{"compound": "Mg3Sc2O6", "space_group": "R3m", "method": "GAM", "remark": "doubtful: it includes the strain energy of another functional's geometry", "ΔHf [eV atom⁻¹]": -2.57}